First-principles data

Q: What does GGA-PBEsol give for AgCu3Ga2 (P3m1)?
A: The bulk modulus is 121 GPa.

Q: What does HSE give for Zr₂InGa (P4/mmm)?
A: The bulk modulus is 107 GPa.

Q: What does SevenNet-l3i5 (machine-learned potential) give for YRhNiB₂C (I-4m2)?
A: The bulk modulus is 187 GPa.

Q: What does HSE give for SrGeBr6 (Fm-3m)?
A: The bulk modulus is 19 GPa.

Q: What does GGA-PBEsol give for Cs2InGaSe4 (C2)?
A: The bulk modulus is 13 GPa.

Q: What does r²SCAN give for MgTiIrIn (F-43m)?
A: The bulk modulus is 148 GPa.

Q: What does GGA-PBEsol give for Hf₂CrIn (P4/mmm)?
A: The bulk modulus is 129 GPa.

Q: What does GGA-PBEsol give for RhNiZn₂ (P4/mmm)?
A: The bulk modulus is 187 GPa.